HSE06 + spin-orbit coupling predicts that ordered Bi2Se0.5S2.5 in C2/m has an electrical conductivity per relaxation time σ/τ of the undoped material at 300 K of 0.00096 ×10¹⁸ per Ω m s, an electrical conductivity per relaxation time σ/τ of the undoped material at 600 K of 0.21 ×10¹⁸ per Ω m s and an electrical conductivity per relaxation time σ/τ of the undoped material at 900 K of 1.6 ×10¹⁸ per Ω m s.
r2SCAN+rVV10 predicts that B1 strontium sulphide (at 300 K) has a phonon thermal conductivity (κph) of 14 W/m-K, a kL (no isotope scattering) of 14 W/m-K, a lattice thermal conductivity κL for 100 nm grains of 7.2 W/m-K, a lattice component of thermal diffusivity of 9.7 mm²/s, a volumetric heat capacity at constant volume of 1.44 MJ/(m³ K) and an anharmonic phonon line width in % of frequency (heat-capacity-weighted average) of 0.96.
DFT-r2SCAN predicts that Cs2BeF4 in Pnma has an electronic dielectric constant of 2.18, an ionic dielectric constant of 4.54, a n of 1.48, a birefringence of 0.001, a below-bandgap Fresnel reflectance of 0.037 and an electronic polarizability of 8.99 Å³ per formula unit.
r2SCAN+rVV10 predicts that Sr5As3H in P63/mcm has a maximum phonon wavenumber of 666 cm^-1 and a maximum longitudinal phonon frequency at the Gamma point of 663 cm^-1.
DFT-r2SCAN predicts that huntite-type neodymium gallium borate (remark: signs depend on the cell's orientation) has a piezoelectric matrix element d11 (strain-charge form) of 9.0 pC/N and a piezoelectric matrix element d14 (strain-charge form) of -11.9 pC/N.
r2SCAN+rVV10 predicts that CaSr5Te6 in C2/m has a NN Ca–Te separation of 3.24 Å and a NN Sr–Te separation of 3.30 Å.
r2SCAN + spin-orbit coupling predicts that holes in Cd4ZnO5 in R3m (remark: The undoped crystal's own electrons and holes change the coefficient by 10 μV/K or more up to 10¹⁹ per cm³ at 300 K, up to 10²⁰ at 600 K and up to 10²⁰ at 900 K, and the second set's often at heavier doping and lower temperature too. Those values, of which some even have their sign reversed, hang on the gap, and on giving electrons and holes the same relaxation time. r2SCAN usually makes a gap too narrow. HSE06 gives these bands a gap of 1.08 eV) has a maximum power factor per unit relaxation time (PF/τ) at 300 K of 7.8 ×10¹⁰ W/(m K² s), a maximum power factor per unit relaxation time (PF/τ) at 600 K of 25 ×10¹⁰ W/(m K² s) and a maximum power factor per unit relaxation time (PF/τ) at 900 K of 40 ×10¹⁰ W/(m K² s).
DFT-r2SCAN predicts that ordered CdSn0.5Ge0.5P2 in I-4 has a powder SHG coefficient of 110 pm/V, a d_max for E(2ω) ∥ E(ω) of 151 pm/V and a Miller coefficient of 0.117 pm/V.
r2SCAN + spin-orbit coupling predicts that hole-type charge carriers in germanium(II) oxide in Pmn21 has a S (300 K, doping 1e+18 cm⁻³) of 475 uV/K, a S (300 K, doping 1e+19 cm⁻³) of 280 uV/K, a S (300 K, doping 1e+20 cm⁻³) of 112 uV/K and a S (300 K, doping 1e+21 cm⁻³) of 30 uV/K.
r2SCAN + spin-orbit coupling predicts that conduction-band electrons in TiMg4N4 in P-1 has a S (300 K, doping 1e+18 cm⁻³) of -408 uV/K, a S (300 K, doping 1e+19 cm⁻³) of -217 uV/K and a S (300 K, doping 1e+20 cm⁻³) of -72 uV/K.
r2SCAN+rVV10 gives CaHAsO4·2H2O in Cc a phonon contribution to the Helmholtz free energy (T = 50 K) of 163 meV per atom, a phonon contribution to the Helmholtz free energy (T = 100 K) of 162 meV per atom, a phonon contribution to the Helmholtz free energy (T = 200 K) of 155 meV per atom, a phonon contribution to the Helmholtz free energy (T = 298 K) of 142 meV per atom, a phonon contribution to the Helmholtz free energy (T = 600 K) of 77 meV per atom and a phonon contribution to the Helmholtz free energy (T = 1000 K) of -55 meV per atom.
HSE06 + spin-orbit coupling gives hole-type charge carriers in SnPdS3 in C2/m a S (900 K, doping 1e+18 cm⁻³) of 649 uV/K, a S (900 K, doping 1e+19 cm⁻³) of 451 uV/K, a S (900 K, doping 1e+20 cm⁻³) of 258 uV/K and a S (900 K, doping 1e+21 cm⁻³) of 106 uV/K.